rev-vdW-DF2 with HSE06 band edges predicts that the Pb_Al defect in Al2SbAs (space group P-4m2, no. 115) (an ordered alloy, with the pure elements as reservoirs) (remark: not checked against measurements) has a midgap formation energy of 1.58 eV and a lowest-formation-energy charge state at midgap of 1 e. DFT-HSE06 gives interstitial Mg in InAl3As4 (space group P-43m) (an ordered alloy, with the pure elements as reservoirs) (remark: a lower state may be missing; not checked against measurements) a midgap formation energy of 1.22 eV, a lowest-formation-energy charge state at midgap of 2 e and a formation energy at the VBM for charge state +2 of -0.93 eV. rev-vdW-DF2 with HSE06 band edges predicts that the Fe_i defect in AlIn3As4 (space group P-43m, no. 215) (an ordered alloy, with the pure elements as reservoirs) (remark: a lower state may be missing; not checked against measurements) has a midgap formation energy of 2.02 eV and a lowest-formation-energy charge state at midgap of 2 e. rev-vdW-DF2 with HSE06 band edges predicts that Ce on Sn's site in Zn2SnO4 (space group P4122) (with the pure elements as reservoirs) (remark: not checked against measurements) has a midgap formation energy of -3.63 eV and a lowest-formation-energy charge state at midgap of 0.00 e. rev-vdW-DF2 with HSE06 band edges gives the K_In defect in AlInP2 (space group P-4m2, no. 115) (with the pure elements as reservoirs) (remark: not checked against measurements) a midgap formation energy of 2.74 eV and a lowest-formation-energy charge state at midgap of -1 e. rev-vdW-DF2 with HSE06 band edges gives the Au_Sr defect in cubic perovskite strontium titanium oxide (with the pure elements as reservoirs) (remark: not checked against measurements) a midgap formation energy of 8.51 eV and a lowest-formation-energy charge state at midgap of -1 e. rev-vdW-DF2 with HSE06 band edges predicts that the Cr_Mg defect in Zn3MgSe4 (space group P-43m, no. 215) (an ordered alloy, with the pure elements as reservoirs) (remark: not checked against measurements) has a midgap formation energy of 2.72 eV and a lowest-formation-energy charge state at midgap of 0.00 e. r2SCAN with HSE06 band edges predicts that Br on S's site in zinc-blende CdS (space group F-43m) (with the pure elements as reservoirs) (remark: not checked against measurements) has a midgap formation energy of -0.43 eV and a lowest-formation-energy charge state at midgap of 1 e. DFT-HSE06 gives F on Se's site in MgZnSe2 (space group P-4m2) (an ordered alloy, with the pure elements as reservoirs) (remark: not checked against measurements) a midgap formation energy of -2.40 eV, a lowest-formation-energy charge state at midgap of 1 e, a formation energy at the VBM for charge state +1 of -3.87 eV and a formation energy at the VBM for charge state -1 of 1.17 eV. r2SCAN with HSE06 band edges predicts that Co on La's site in hexagonal La2O3 (space group P-3m1) (with the pure elements as reservoirs) (remark: not checked against measurements) has a midgap formation energy of 6.85 eV and a lowest-formation-energy charge state at midgap of -1 e. DFT-HSE06 predicts that the Be_Mo defect in rhombohedral molybdenum(IV) sulfide (with the pure elements as reservoirs) (remark: a lower state may be missing; a hybrid suits this metal reservoir poorly; not checked against measurements) has a midgap formation energy of 4.74 eV, a lowest-formation-energy charge state at midgap of -1 e, a formation energy at the VBM for charge state -1 of 5.39 eV and a formation energy at the VBM for charge state -2 of 6.13 eV. rev-vdW-DF2 with HSE06 band edges predicts that Ge on Te's site in Bi3SbTe6 (space group R-3m) (an ordered alloy, on the 6c site with 3 Bi neighbours at a mean 3.07 Å, with the pure elements as reservoirs) (remark: not checked against measurements) has a midgap formation energy of 1.34 eV and a lowest-formation-energy charge state at midgap of -2 e.